An As atom (bonded to 3 H, and to Al of the surface) of intact adsorbed AsH3 on clean α-Al2O3(0001) slab (areal coverage of 0.73 per square nanometer) was studied in r2SCAN ΔSCF on r2SCAN+rVV10 geometries (remark: its lab check passed, but had no case like this; its calibration, in a metal, may not carry over), where its core-level As 3d5/2 binding energy (from the vacuum level of the adsorbate-free surface, calibrated to one measured line) equals 49.48 eV.
An As atom (bonded to 3 H, and to Mo of the surface) of intact adsorbed AsH3 on pristine Mo(110) (areal coverage of 0.89 per square nanometer) was studied in PBEsol ΔSCF on r2SCAN+rVV10 geometries (remark: its lab check passed, but had no case like this; its calibration, in a metal, may not carry over; at best metastable, as a reacted form is lower), where its core-level As 3d5/2 binding energy (from the Fermi level, calibrated to one measured line) equals 42.39 eV.